Formula	Space group	Case	Functional	Remark	Result	experiment
tetragonal AgCd2AlS4	#121	Hg_Al defect, 1 out of 4	HSE06	doubtful	net μ_spin per cell 1 μB	-
tetragonal Hf2FeIr2CoGa2	#115	Vac_Co (q = 0) defect, supercell size: 32 atoms, reference: pure elements	PBEsol	-	energy of formation 0.0 eV	-
tetragonal TiTaNb2Co8	#115	Nb_Co (q = 0) defect (site 2 of 2), supercell size: 24 atoms	r2SCAN+rVV10	doubtful	N(E) within ~0.4 eV of EF 1.100 states/eV per atom; spin polarization around the Fermi energy -4.48 %; net μ_spin per cell 20.93 μB; max. atomic spin moment ms 1.600 μB	-
trigonal MgScGa	#157	Vac_Mg (q = 0) defect, supercell size: 27 atoms	MGGAC	-	N(E) within ~0.4 eV of EF 0.384 states/eV per atom	-
γ-InSe	-	Al_In defect (site 2 of 2), with 7.14% aluminum	r2SCAN+D3(BJ)	-	calculated widest gap in the density of states around EF 0.960 eV; calculated occupied-unoccupied gap 0.960 eV	undoped InSe (γ, R3m): band gap = 1.29 eV
monoclinic RuOsSe4	#10	Vac_Ru (q = 0) defect, supercell size: 24 atoms, reference: pure elements	PBEsol	-	energy of formation 2.1 eV	-
tetragonal Rb2CrH5	#123	Vac_Rb (q = 0) defect, supercell size: 32 atoms	PBEsol	not the ground state	net μ_spin per cell 11 μB; max. atomic spin moment ms 2.111 μB	-
tetragonal ordered Si0.5Ge0.1Sn0.4	#119	B_Si defect (site 3 of 3), 1 out of 15	PBEsol	-	ΔE_sub 1.1 eV	-
orthorhombic LaRhAgGa2	#67	-	AM05	-	N(E) within ~0.4 eV of EF 0.553 states/eV per atom	-
tetragonal GdCr2Si2	#139	-	r2SCAN	-	net magnetic moment μ 2.7 μ_B/atom	-
monoclinic PtPd3Se8	#12	Vac_Pd (q = 0) defect (site 1 of 2), supercell size: 36 atoms, reference: pure elements	PET-MAD-S 1.6 (machine-learned potential)	doubtful: it includes the strain energy of another functional's geometry	energy of formation 2.1 eV	-
hexagonal MnFe3(0001) slab	#194	5.8 Å thick film	HSE06	-	N(E) within ~0.2 eV of EF 0.498 states/eV per atom; spin polarization around the Fermi energy -26.30 %; max. atomic spin moment ms 4.241 μB	-
rhombohedral BaMgCu2	#166	Ag_Mg defect, 1 out of 8	HSE06	-	ΔE_sub -0.1 eV	-
CuIn	-	(10-10) film, about 11 Å thick, with Au for the outermost In	optB86b-vdW	-	E_vac − EF 4.8 eV	-
PtNiCu2Al6	Cm	(010) surface, 6.2 Å film	r2SCAN	-	N(E) within ~0.2 eV of EF 0.373 states/eV per atom	-
ZrAu2Ga	-	thin film exposing the (110) face, roughly 9 Å in thickness, outermost Au sites occupied by Ag	HSE06	-	calculated E_gap 0.0 eV	-